Simulation summary

1. clean C54 TiSi2(001) versus amorphous SiO2 with 4.1 OH groups per nm², initial uptake of MoCl5 after the inhibitor aniline (100 Pa; a layer with a one-molecule gap in each cell wherever it stays), precursor partial pressure 10 Pa: transition-state theory on rev-vdW-DF2//r2SCAN+rVV10 (no better than guessing on published processes) (remark: this method missed its lab check on sticking probabilities; first steps on ideal surfaces, not a film's selectivity; one patch of a glass that a learned potential made; the slab has a lower form; this approach missed its lab check on selectivity; uptake on SiO2 may be too low; uptake on TiSi2(001) is rough) log10 of the uptake rate on TiSi2(001) over that on SiO2 (250 °C) 2.0